First-principles data

According to SevenNet-0 (machine-learned potential), Gd substituting for Ta in α-Ta2C [P-3m1] (1 in 18) has a substitution energy E_sub of 1.1 eV.